| Formula | Symmetry | measured | Functional | Remark | Result |
|---|---|---|---|---|---|
| orthorhombic perovskite LuCeO3 | - | - | r²SCAN+U | the magnetic order is undecided | maximum local moment m_max 0.94 μB; magnetic polarization J 0.16 T; magnetic energy difference ΔE = E_other − EFM (lowest-energy other order) 0.0 meV per magnetic atom |
| Mo2VAlO6 | R32 | - | r²SCAN | - | maximum local moment m_max 1.55 μB; magnetic polarization J 0.00 T |
| Mn2OI2 | I4/mmm | - | HSE | - | maximum local moment m_max 4.07 μB; magnetic polarization J 0.00 T; magnetic energy difference ΔE = E_other − EFM (lowest-energy other order) -124 meV per magnetic atom |
| MoMn3N4 | P-43m | - | r²SCAN | - | maximum local moment m_max 3.66 μB; magnetic polarization J 0.00 T; magnetic energy difference ΔE = E_other − EFM (lowest-energy other order) -393.1 meV per magnetic atom |
| MnI2 | P42/nmc | MnI2 (trigonal, P-3m1): ordered moment = 4.6 μB (for Mn, 1.3 K) | r²SCAN+U+rVV10 | - | maximum local moment m_max 4.50 μB; magnetic polarization J 0.00 T; magnetic energy difference ΔE = E_other − EFM (lowest-energy other order) -32.8 meV per magnetic atom |
| FeGe2S5 | C2221 | - | r²SCAN | - | maximum local moment m_max 3.18 μB; magnetic polarization J 0.00 T; magnetic energy difference ΔE = E_other − EFM (lowest-energy other order) -178 meV per magnetic atom |
| ZrCl2 | P-1 | - | r²SCAN+D4 | - | maximum local moment m_max 0.36 μB; magnetic polarization J 0.00 T; magnetic energy difference ΔE = E_other − EFM (lowest-energy other order) -27 meV per magnetic atom |
| U3Sb2As3 | I4/mmm | - | r²SCAN+rVV10 | - | maximum local moment m_max 2.24 μB; spin polarization ratio at the Fermi energy (absolute value) 55 % |
| CuPdFe | Imm2 | - | r²SCAN | - | maximum local moment m_max 3.25 μB; magnetic polarization J 1.04 T; spin polarization ratio at the Fermi energy (absolute value) 46 %; magnetic energy difference ΔE = E_other − EFM (lowest-energy other order) 100 meV per magnetic atom |
| GaZnNi4 | Amm2 | - | r²SCAN | - | maximum local moment m_max 0.31 μB; magnetic polarization J 0.11 T; spin polarization ratio at the Fermi energy (absolute value) 45 %; magnetic energy difference ΔE = E_other − EFM (lowest-energy other order) 5 meV per magnetic atom |
| FeLu2S4 | I41/amd | - | r²SCAN | - | maximum local moment m_max 3.39 μB; magnetic polarization J 0.00 T; magnetic energy difference ΔE = E_other − EFM (lowest-energy other order) -10 meV per magnetic atom |
| Ni2FeCr | P42/mmc | - | r²SCAN | the magnetic order is undecided | maximum local moment m_max 3.01 μB; magnetic polarization J 0.10 T; spin polarization ratio at the Fermi energy (absolute value) 58 % |
| FeUSi2 | P21/m | - | r²SCAN | - | maximum local moment m_max 1.98 μB; magnetic polarization J 0.00 T; spin polarization ratio at the Fermi energy (absolute value) 0.0 % |
| siderite (iron(II) carbonate) | - | ordered moment = 5 μB (calcite type, for Fe, neutron diffraction) | GGA-PBE | - | maximum local moment m_max 3.37 μB; magnetic polarization J 0.00 T; magnetic energy difference ΔE = E_other − EFM (lowest-energy other order) -16 meV per magnetic atom |
| Na2NiAuO4 | P2/c | - | r²SCAN+rVV10 | - | maximum local moment m_max 0.72 μB; magnetic polarization J 0.00 T |
| Ru3Sr4O12 | R-3 | - | r²SCAN | - | maximum local moment m_max 1.41 μB; magnetic polarization J 0.10 T; spin polarization ratio at the Fermi energy (absolute value) 100 %; magnetic energy difference ΔE = E_other − EFM (lowest-energy other order) -89 meV per magnetic atom |